tin cluster (n = 4) on a bare TaN(100) substrate in the distorted cubic phase (most stable configuration found, no reaction with the surface) was studied in r²SCAN+rVV10 (remark: this method missed its lab check; the slab's magnetism may be an artefact; a soft, vacancy-free slab, unlike the real crystal), where its binding energy per atom against isolated adatoms (positive if bound) equals -0.07 eV, its energy to detach one atom as an isolated adatom equals -0.02 eV, its binding energy per atom against free atoms (positive if bound) equals 3.49 eV and its energy to split into adsorbed clusters of 2 and 2 atoms equals -0.14 eV.
Within HSE06+D3(BJ)//r²SCAN+rVV10, an Rh cluster (n = 4) deposited on α-cristobalite SiO2(101) with 4.9 Q³ (single) silanols per nm² (most stable configuration found, no reaction with the surface) (remark: the same calculation in r2SCAN+rVV10 missed its lab check; may include a change of the surface itself; rests on an intact structure that is metastable against reacting with the surface) is found to have a binding energy per atom against isolated adatoms (positive if bound) of 1.25 eV, a binding energy per atom against free atoms (positive if bound) of 2.23 eV and an energy to split into adsorbed clusters of 2 and 2 atoms of 2.93 eV.
a 2-atom Ta cluster on Si(111), with one CH3 on each top Si atom (lowest form found, unreacted with the surface) was studied in GGA-PBEsol (remark: the same calculation in r2SCAN+rVV10 missed its lab check; may include a change of the surface itself; rests on an intact structure that is metastable against reacting with the surface; a lower structure may have been missed), where its binding energy per atom against isolated adatoms (positive if bound) equals 3.08 eV and its energy to detach one atom as an isolated adatom equals 6.16 eV.
an adsorbed iridium cluster of 3 atoms on the clean Ti-terminated TiN(111) surface (most stable configuration found, no reaction with the surface) was studied in GGA-PBEsol (remark: the same calculation in r2SCAN+rVV10 missed its lab check; includes a change of the slab's own moment; the program warned about an electronic state; the slab's magnetism may be an artefact), where its binding energy per atom against isolated adatoms (positive if bound) equals 0.04 eV and its energy to detach one atom as an isolated adatom equals 0.18 eV.
a 6-atom Ta cluster on Ru(0001) (lowest form found, unreacted with the surface) was studied in GGA-PBEsol (remark: the same calculation in r2SCAN+rVV10 missed its lab check; a larger cell may hold a lower, longer shape), where its binding energy per atom against isolated adatoms (positive if bound) equals -0.09 eV, its energy to detach one atom as an isolated adatom equals -0.11 eV, its energy per atom relative to the bulk metal equals 0.40 eV, its binding energy per atom against free atoms (positive if bound) equals 8.53 eV, its energy to split into adsorbed clusters of 4 and 2 atoms equals 0.05 eV and its energy to split into adsorbed clusters of 3 and 3 atoms equals -0.09 eV.
Within GGA-PBEsol, an adsorbed bismuth cluster of 5 atoms on clean α-Al2O3(0001) (most stable configuration found, no reaction with the surface) (remark: the same calculation in r2SCAN+rVV10 missed its lab check) is found to have a binding energy per atom against isolated adatoms (positive if bound) of 1.51 eV, an energy to detach one atom as an isolated adatom of 1.06 eV, a binding energy per atom against free atoms (positive if bound) of 2.51 eV and an energy to split into adsorbed clusters of 3 and 2 atoms of 1.20 eV.
4-atom antimony cluster on an unsupported MoS2 monolayer with one out of 16 upper-layer S atoms missing (most stable configuration found, no reaction with the surface) was studied in GGA-PBEsol (remark: the same calculation in r2SCAN+rVV10 missed its lab check; each separated part has a vacancy of its own; a cluster changed between flat and heaped in this method; the flat form isn't level), where its binding energy per atom against isolated adatoms (positive if bound) equals -0.74 eV, its energy to detach one atom as an isolated adatom equals -0.22 eV and its energy to split into adsorbed clusters of 2 and 2 atoms equals 0.80 eV.